Computed values

| crystal | symmetry | method | longitudinal speed of sound in a polycrystal [km/s] | transverse speed of sound in a polycrystal [km/s] | elastic Debye temperature [K] |
|---|---|---|---|---|---|
| MoIrPt8 | P4/m, No. 83 | DFT-PBEsol | 4.743 | 2.429 | 329.4 |